Computed values

Formula & Space group & System & lab value & Theory & Remark & Result \\
\hline
Ag2Cu5 & R-3m, rhombohedral & (11-20) surface plane, film 5.3 angstroms in thickness & - & EAM (force field) & - & surface energy 1.17 J/m2 \\
WFeCo2 & P4/mmm, tetragonal & Zn_Fe, 1/8 substitution & - & SevenNet-0 (machine-learned potential) & - & substitution energy 1.45 eV \\
Mg3YSc3 & - & (0001)-oriented film, ~13 Å thick, indexed on the ordered crystal's axes & - & HSE06 & doubtful: this k-mesh is coarse for a metal & work function 3.82 eV \\
α-RuP4 & P21/c & (010) surface, 4.7 Å film & bulk RuP4 (r, CdP4 type, P21/c): band gap = 0.38 eV (powder, 300 to 500 K, thermal gap, twice the resistivity activation energy, resistivity vs temperature) & EV93 & - & calculated smallest direct gap 0.440 eV \\
Au5Ga2Ge2 & C2/m, monoclinic & Si_Ga, 1/6 substitution & - & PBEsol & doubtful: it relaxed to a cell whose proportions differ from the given one's by over 8% & substitution energy 0.51 eV \\
BPSe4 & I-4, tetragonal & neutral H_i, 30-atom simulation cell, with respect to the elemental phases & - & SevenNet-0 (machine-learned potential) & - & formation energy 0.30 eV \\
PbZnSeTe & - & two-dimensional structure & - & PBEsol & doubtful & ionization potential 5.59 eV \\
Ca2Ag5Zn5 & Pmmm, orthorhombic & neutral V_Ca (next to 6 Ag and 12 Zn), 24-atom supercell & - & HSE06 & - & density of states within about 0.4 eV of the Fermi level 0.367 states/eV per atom \\
TiPdGe & P-62m, hexagonal & - & - & PBEsol & - & density of states within about 0.4 eV of the Fermi level 0.638 states/eV per atom \\
IrNiCu2 & P4mm, tetragonal & (110) surface plane, film 3.7 angstroms in thickness & - & HSE06 & - & calculated band gap 0.00 eV \\
La3Co3Sb & P63/m, hexagonal & (0001) surface plane, film 10.6 angstroms in thickness & - & PBEsol & - & mean distance to the nearest neighbour 2.485 Å; distance between the film's outermost nuclei 8.511 Å; shortest distance between two atoms 2.156 Å \\
Cd5ZnO6 & C2/m, monoclinic & (010) surface plane, film 9.8 angstroms in thickness & - & PBEsol+D3 & doubtful: it includes the strain energy of another functional's geometry & surface energy 1.72 J/m2 \\
NbRhAu & I4mm, tetragonal & (110) surface plane, film 11.9 angstroms in thickness & - & r2SCAN & - & mean distance to the nearest neighbour 2.612 Å; distance between the film's outermost nuclei 9.833 Å; shortest distance between two atoms 2.486 Å \\
Au4Al & Cmmm, orthorhombic & (010) surface plane, film 19.5 angstroms in thickness & - & HSE06 & - & density of states within about 0.2 eV of the Fermi level 0.237 states/eV per atom \\
ScFe2Al4 & I4/mmm & Ge substituting for Al, 1 in 16 & - & HSE06 & - & substitution energy 0.13 eV \\
Ti2WAl & P4/mmm, tetragonal & neutral V_Al, 32-atom simulation cell, with respect to the elemental phases & - & PBEsol & - & formation energy 3.06 eV \\